DFT results

r2SCAN run on Ir3Rh3V2 in Pmmm, #47 finished: bare Drude plasma energy = 5.43 eV, minimum Drude plasma frequency over polarization directions = 5.36 eV, −Re(ε)/Im(ε) at a wavelength of 633 nm = 0.03, αs (opaque sample) = 29 %, luminous transmittance T_lum for a 10 nm thin film = 5 %, hyperbolic bandwidth = 0.00 eV
r²SCAN+rVV10 run on Tl2Hf(BO3)2 in R-3m finished: electron band mass = 1.10 m_e
r²SCAN+rVV10 run on K5TlBr6 in C2/m finished: single-crystal elastic constant C46 = 7.7 GPa
r²SCAN+rVV10 run on C8H6N2O5W in P-1, #2 finished: hole effective mass at 7° from the a axis = 17 m_e, hole effective mass at 11° from the normal to the ac plane = 44 m_e